Calculated properties

## Si(111), with one OH on each top Si atom, recoil ejection of Si(OH) from the surface, Si(OH) group with 3 Si–Si bonds to the solid and its Si at 2.15 Å below the outermost atom, launched as a whole with 7.871 eV along the outward normal, 1.15 nm² surface cell, T = 0 K, single trajectory
r2SCAN molecular dynamics results
magnetic moment enclosed by the atom-centred spheres of the Si(OH) at a simulation time of 113.8 fs: 0.27 Bohr magnetons